Formula; Symmetry; System; Theory; N↑ − N↓ in the atom's Voronoi cell [electrons]
diamond cubic Si; Fd-3m; Al on Si's site next to interstitial Fe, charge 0, spin 3/2, about Cs symmetry, nucleus: Si with 4 Si at 2.32 to 2.35 Å, 4.82 Å from the atom with the most spin; PBEsol on HSE06 geometries; 0.037